{"compound": "vacuum-separated Hf₀.₅Zr₀.₅O₂ (001) slab containing 6 cation layers and constructed from the monoclinic structure (space group P21/c)", "system": "ordering: alternating Hf/Zr planes, in-plane lattice: relaxed, areas: as cut, adsorbates: none", "method": "r²SCAN+rVV10", "remark": "not checked against measurements; the film left that phase as it relaxed, and what it became depends on the search", "mean d(M–O_2c) at the surface [Å]": 1.98, "average Bader charge of 2-fold coordinated surface O [e]": -1.24, "mean d(M–O_4c) at the surface [Å]": 2.22, "average Bader charge of 4-fold coordinated surface O [e]": -1.37}